First-principles data

| crystal | symmetry | method | formation enthalpy [eV per atom] |
|---|---|---|---|
| Br4FPa | I4/m | r²SCAN+rVV10 | -2.04 |
| Ra2CmF8 | C2/m | r2SCAN meta-GGA | -3.84 |